Calculated properties

According to RPBE on rescaled r2SCAN geometries, the B-N interstitial pair in Ru [P6<sub>3</sub>/mmc] (96 atoms in the defect-free supercell) (remark: not checked against measurements; may not be converged with the cell's size; may not be converged with the k-mesh; only an order of magnitude, with no vibrational entropy) has a log10 of the equilibrium pairing constant (the pairs' concentration over the product of the lone atoms', all per host atom, in dilute solution at 100 °C) of 0.8 and a log10 of the equilibrium pairing constant (the pairs' concentration over the product of the lone atoms', all per host atom, in dilute solution at 400 °C) of 0.6.